Simulation summary

BaCuBiAs (P4/nmm), (100)-oriented surface, 8.7 Å film
functional: HSE06
remark: doubtful: it includes the strain energy of another functional's geometry
surface energy: 0.42 J/m²